DFT results

Tl₂BaCd₂Se₄ (C2/m); MGGAC; hole effective mass (harmonic mean over directions): 0.945 m_0